Calculated properties

La1 Ru1 Zn1 (P21/c, No. 14) | r2SCAN | number of 5d electrons per lanthanum atom in filled states: 2.3 | occupied La 5d band center relative to the Fermi level: -2.21 eV | number of 4f electrons per lanthanum atom in filled states: 0.2 | occupied La 4f band center relative to the Fermi level: -1.49 eV | number of 4d electrons per ruthenium atom in filled states: 7.6 | occupied Ru 4d band center relative to the Fermi level: -1.91 eV
Hf2 Sc1 Zr4 (R-3m, No. 166) | r2SCAN | reflectance at 450 nm: 59 % | reflectance at 550 nm: 61 % | reflectance at 633 nm: 59 % | reflectance at 650 nm: 58 %
Cu1 Ho1 O3 (Pbcm, No. 57) | r2SCAN | average volume per atom: 11.8 Å³/atom
C6H6CdN4 (P-1, No. 2) | r2SCAN+rVV10 | distance to the convex hull: 231 meV/atom | atomisation energy per atom: 4.71 eV atom⁻¹ | density ρ: 2.01 g/cm³
Bi2 La7 N2 Si1 (I4/mmm, No. 139) | r2SCAN+rVV10 | unscreened plasma energy of the conduction electrons: 3.18 eV | minimum unscreened plasma energy over polarizations: 1.53 eV | energy of the lowest plasmon mode: 11.35 eV | fraction of incident sunlight absorbed by an opaque specimen: 55 % | T_lum (film thickness 10 nm): 38 % | hyperbolic window width: 0.00 eV
Cu1 Fe2 Zn1 (Cmm2, No. 35) | r2SCAN | average volume per atom: 12.2 Å³/atom
Ho1 Sc2 Te6 Tl3 (C2/m, No. 12) | r2SCAN+rVV10 (remark: 4f levels left out) | distance to the convex hull: 4 meV/atom | density ρ: 7.07 g/cm³ | formation energy E_f calculated with spin–orbit coupling (SOC): -1.089 eV atom⁻¹
PdIn8Sn2 (C2/m) | r2SCAN | stiffness matrix element C46: 10.0 GPa
P4 Sb1 Sr8 (C2/m, No. 12) | r2SCAN+rVV10 | B0: 22 GPa
Ca1 Cu2 Sb2 (I4/mmm, No. 139), 121Sb Mössbauer effect | r2SCAN | isomer shift at Sb nuclei (InSb standard): 0.53 mm/s | quadrupole coupling eQV_zz at the Sb site: -10.20 mm/s | principal EFG component Vzz at the Sb site: 23.3 ×10²¹ V/m² | EFG asymmetry (Sb): 0.00
Cr1 F8 In2 Sr1 (P-1, No. 2) | r2SCAN+U | stiffness matrix element C45: 0.8 GPa | stiffness matrix element C46: 10.2 GPa | stiffness matrix element C56: 4.5 GPa
C6 La1 Y2 (C2/m, No. 12) | r2SCAN | absorption cross section per unit volume of a small sphere in water from 400 to 700 nm: 70 μm²/μm³ | absorption cross section per unit volume of a small sphere in water from 700 to 1350 nm: 2.7 μm²/μm³
Bi2 Mn1 O8 Ru1 (Cmmm, No. 65) | r2SCAN+U (remark: metallic, and in good metals electrons carry most of the heat) | B/G: 2.18 | P-wave velocity VP: 5.74 km s⁻¹ | vt: 3.06 km s⁻¹ | Debye velocity: 3.42 km s⁻¹ | ΘD: 439 K | κL,min: 1.2 W/mK
Ag1 As1 Sr1 (P63/mmc, No. 194) | r2SCAN | electron effective mass in the ab plane: 0.020 m₀ | electron effective mass along c: 0.27 m₀
Pd4Si (Fdd2) | r2SCAN | absorption cross section per unit volume of a small sphere in water from 400 to 700 nm: 19 μm²/μm³ | absorption cross section per unit volume of a small sphere in water from 700 to 1350 nm: 5.7 μm²/μm³
Ba1 Pt3 Si1 (P4mm, No. 99) | r2SCAN | formation energy: -0.90 eV atom⁻¹